Within r2SCAN+rVV10, the (100) surface of Gd(SH)S [P21/c] is found to have an ionization potential (IP) of 5.99 eV.
Within DFT (r2SCAN), LaGe [No. 63] is found to have an average formation energy E_f for a vacancy set of 1.69 eV.
Within DFT (r2SCAN), Zr8C3N4 [R-3m] is found to have a net magnetization of 0.00 μ_B/atom.
Within DFT (r2SCAN), Co2Fe [No. 164] is found to have a largest site-resolved magnetic moment of 2.91 Bohr magnetons, a magnetization of 2.27 T, an absolute value of the spin polarization at E_F of 60 % and an energy of the lowest non-ferromagnetic order relative to the ferromagnetic state of 254 meV per magnetic atom.
HfAg2Rb2Se4 [No. 21] was studied in an optimally tuned hybrid (PBE-based), where its short-range HFX fraction α_SR (tuned) equals 31.7 % and its spread of the Wannier function used for tuning equals 2.61 Å².
SmGaTe2 [R-3m] was studied in DFT (r2SCAN) (remark: 4f moments left out), where its net magnetization equals 0.00 μ_B/atom.
Within hybrid DFT (HSE06), Ba3Ge2Se7 [No. 14] is found to have a calculated E_g of 2.60 eV.
ThCr2Si2-type Ir2YSi2 was studied in r2SCAN with the RPA's correction, where its average E_f of a set of vacancies after RPA correction equals 2.11 eV.
Within r2SCAN+rVV10, interstitial N in Sc4Bi3Te [Cmmm] is found to have a partial atomic volume of a single added N atom of 13.0 Å3 and a Δμ_tot of the cell upon incorporation of a single N atom of 0.00 Bohr magnetons.
Within DFT (r2SCAN), TiCaO3 [No. 161] is found to have a net magnetization of 0.00 μ_B/atom.
Within DFT (r2SCAN), B27-TiB is found to have a ΔH_f of -0.89 eV per atom. Measurements on it find a formation enthalpy of -0.83044 eV/atom (298 K).
Within hybrid DFT (HSE06), MoY6O12 [No. 148] is found to have a calculated E_g of 3.65 eV.